Calculated properties

[DFT-r2SCAN] diamond cubic Si, substitutional zinc, overall spin moment 1 μB when the defect charge is -1, 0 μB when it is -2 (remark: the carrier changes its orbital on the way; this level is far from its measurements; such barriers missed their lab check, and real ones can be far lower): E_b,n (classical, CC diagram, q = -1 before capture) = 0.13 eV, Marcus activation energy for electron capture by the defect in charge state -1 = 0.30 eV, ΔE_b for h⁺ capture (Marcus), initial charge state -2 = 0.76 eV
[HISS] monoclinic O2Zr in P21/c, zirconium-site lithium, overall spin moment 1 μB when the defect charge is 0, 0 μB when it is -1 (remark: the host also self-traps holes; from an extrapolated curve; such barriers missed their lab check, and real ones can be far lower): classical hole-capture energy barrier from the crossing of the configuration-coordinate curves, initial charge -1 = 0.03 eV
[DFT-r2SCAN] 4H-CSi, silicon-site mercury, Si(h) site, total magnetization 1 μ_B (q = -1) and 0 μ_B (q = -2) (remark: from an extrapolated curve; such barriers missed their lab check, and real ones can be far lower): classical hole-capture energy barrier from the crossing of the configuration-coordinate curves, initial charge -2 = 1.65 eV
[DD-r2SCAN] beta-N4Si3 in P63/m, hydrogen at an interstitial site, M_tot = 0 μ_B at q = +1, M_tot = 1 μ_B at q = 0, metastable state at q = 0 (remark: one charge is never the lowest (negative U); such barriers missed their lab check, and real ones can be far lower): classical hole-capture energy barrier from the crossing of the configuration-coordinate curves, initial charge 0 = 2.01 eV